Cu₂In₃Ga in P-4m2
functional: r²SCAN
modulus of elasticity in shear: 32.6 GPa
Young's modulus (Y): 85.1 GPa
Poisson ratio: 0.31
ρ_calc: 7.63 g/cm³
bulk modulus B: 73.5 GPa
AU: 0.01

Ga₂GeO₄ in Ama2
functional: r²SCAN
modulus of elasticity in shear: 26.8 GPa
Young's modulus (Y): 68.7 GPa
Poisson ratio: 0.28
ρ_calc: 4.46 g/cm³
bulk modulus B: 48.2 GPa
AU: 1.9

Rh₂PtZn₄ in I4/mmm
functional: r²SCAN
modulus of elasticity in shear: 74.0 GPa
Young's modulus (Y): 193 GPa
Poisson ratio: 0.30
ρ_calc: 10.5 g/cm³
bulk modulus B: 164 GPa
AU: 0.45

PrAuIn in P-62m
functional: r²SCAN
modulus of elasticity in shear: 29.9 GPa
Young's modulus (Y): 79.9 GPa
Poisson ratio: 0.34
ρ_calc: 10.1 g/cm³
bulk modulus B: 82.4 GPa
AU: 3.0

LaRhPdSbAs in P4/nmm
functional: r²SCAN
modulus of elasticity in shear: 42.1 GPa
Young's modulus (Y): 113 GPa
Poisson ratio: 0.34
ρ_calc: 8.74 g/cm³
bulk modulus B: 121 GPa
AU: 0.09

K₂LiAlBi₂ in Ibam
functional: r2SCAN+rVV10
modulus of elasticity in shear: 13.4 GPa
Young's modulus (Y): 33.5 GPa
Poisson ratio: 0.25
ρ_calc: 4.70 g/cm³
bulk modulus B: 22.0 GPa
AU: 0.48

PrCuAl in P-62m
functional: r²SCAN
modulus of elasticity in shear: 31.6 GPa
Young's modulus (Y): 82.9 GPa
Poisson ratio: 0.31
ρ_calc: 6.14 g/cm³
bulk modulus B: 71.9 GPa
AU: 0.76

Sc₅Co in C2/m
functional: r²SCAN
modulus of elasticity in shear: 38.5 GPa
Young's modulus (Y): 95.2 GPa
Poisson ratio: 0.24
ρ_calc: 3.59 g/cm³
bulk modulus B: 60.2 GPa
AU: 0.31

LaMg₃Rh₄ in P4/mmm
functional: r²SCAN
modulus of elasticity in shear: 44.9 GPa
Young's modulus (Y): 119 GPa
Poisson ratio: 0.32
ρ_calc: 7.76 g/cm³
bulk modulus B: 112 GPa
AU: 0.03

La2MgRuO6 in R-3
functional: r²SCAN
modulus of elasticity in shear: 73.9 GPa
Young's modulus (Y): 193 GPa
Poisson ratio: 0.31
ρ_calc: 6.77 g/cm³
bulk modulus B: 166 GPa
AU: 0.06

KNaTe in Pnma
functional: r2SCAN+rVV10
modulus of elasticity in shear: 11.8 GPa
Young's modulus (Y): 29.8 GPa
Poisson ratio: 0.26
ρ_calc: 3.16 g/cm³
bulk modulus B: 20.0 GPa
AU: 0.34

Sr3TeS2 in P-3m1
functional: r2SCAN+rVV10
modulus of elasticity in shear: 30.9 GPa
Young's modulus (Y): 76.1 GPa
Poisson ratio: 0.23
ρ_calc: 4.16 g/cm³
bulk modulus B: 47.2 GPa
AU: 0.61